bare Ru(0001), reaction Hf(NMe2)4 → C8H23HfN4* + H* (by C-H scission; Hf(NMe2)4 = tetrakis(dimethylamido)hafnium) at a full inhibitor layer of hexamethyldisilazane (bound by SiMe3(NHSiMe3) → Si2C6H18N* + ½ H2; 1.9 per nm²), less one molecule per cell,, 1.57 nm² cell
functional: r2SCAN+rVV10
remark: other bonds change too
dTS(C–H), reacting atoms: 1.47 Å
dTS(H–Ru), reacting atoms: 1.65 Å
dTS(C–Ru), reacting atoms: 2.23 Å

bare tungsten(110), reaction Ru(tmm)(CO)3 → C7H5O3Ru* + H* (by C-H scission; Ru(tmm)(CO)3 = tricarbonyl(trimethylenemethane)ruthenium) at a full inhibitor layer of acetylacetone (enol) (bound by Hacac → C5H7O2* + ½ H2; 2.7 per nm²), less one molecule per cell,, 1.48 nm² cell
functional: r2SCAN+rVV10
dTS(C–H), reacting atoms: 1.49 Å
dTS(H–W), reacting atoms: 2.67 Å
dTS(C–W), reacting atoms: 2.41 Å

bare copper(111), reaction Ru(EtCp)2 → C14H17Ru* + H* (by C-H scission; Ru(EtCp)2 = bis(ethylcyclopentadienyl)ruthenium) at a full inhibitor layer of trichloro(propyl)silane (bound by Si(nPr)Cl3 → SiC3H7Cl2* + Cl*; 2.0 per nm²), 1.48 nm² cell
functional: r2SCAN+rVV10
remark: an unconfirmed saddle; the inhibitors move aside, over an unknown barrier
dTS(C–H), reacting atoms: 1.76 Å
dTS(H–Cu), reacting atoms: 1.57 Å
dTS(C–Cu), reacting atoms: 2.14 Å

bare molybdenum(110), reaction Ru(EtCp)2 → C14H17Ru* + H* (by C-H scission; Ru(EtCp)2 = bis(ethylcyclopentadienyl)ruthenium) at a full inhibitor layer of ethanol (bound by EtOH → C2H5O* + ½ H2; 5.9 per nm²), less one molecule per cell,, 1.54 nm² cell
functional: r2SCAN+rVV10
remark: the reference layer relaxed to a lower form
dTS(C–H), reacting atoms: 1.46 Å
dTS(H–Mo), reacting atoms: 2.00 Å
dTS(C–Mo), reacting atoms: 2.59 Å